PET-OMat-S (machine-learned potential) predicts that Hf4Ni7PdSn4 [P-43m, no. 215] has a polycrystalline shear modulus in the Voigt-Reuss-Hill approximation of 45.40 GPa, a VRH-averaged elastic modulus E of 123.7 GPa, a highest Γ-point phonon frequency of the simulation cell of 194.3 1/cm, a ΔH_mix relative to HfPd2Sn (Fm-3m) and HfNi2Sn (Fm-3m) of 11.36 meV per atom, a Hill-averaged Poisson ratio of 0.362 and a vL (polycrystal) of 4.319 km s⁻¹.
SG4 gives ordered Al0.25In0.75O [Amm2, no. 38] a polycrystalline shear modulus in the Voigt-Reuss-Hill approximation of 22.69 GPa, a VRH-averaged elastic modulus E of 63.07 GPa, a highest Γ-point phonon frequency of the simulation cell of 633.0 1/cm, a ΔH_mix relative to InO (I4/mmm) and AlO (I4/mmm) of -17.72 meV per atom, a Hill-averaged Poisson ratio of 0.390 and a vL (polycrystal) of 4.820 km s⁻¹.
EAM (force field) predicts that Co2Ni3PtCu8 [C2, no. 5] has a polycrystalline shear modulus in the Voigt-Reuss-Hill approximation of 65.23 GPa, a VRH-averaged elastic modulus E of 171.4 GPa, a highest Γ-point phonon frequency of the simulation cell of 299.8 1/cm, a ΔH_mix relative to CoPt2Cu4 (Immm) and CoNi2Cu4 (Immm) of 0.565 meV per atom, a Hill-averaged Poisson ratio of 0.314 and a vL (polycrystal) of 4.827 km s⁻¹.
PET-OMAD-S (machine-learned potential) predicts that Nb2VW9 [Immm, no. 71] has a polycrystalline shear modulus in the Voigt-Reuss-Hill approximation of 99.33 GPa, a VRH-averaged elastic modulus E of 264.4 GPa, a highest Γ-point phonon frequency of the simulation cell of 257.4 1/cm, a ΔH_mix relative to VW3 (Fm-3m) and NbW3 (Fm-3m) of 7.183 meV per atom, a Hill-averaged Poisson ratio of 0.331 and a vL (polycrystal) of 4.865 km s⁻¹.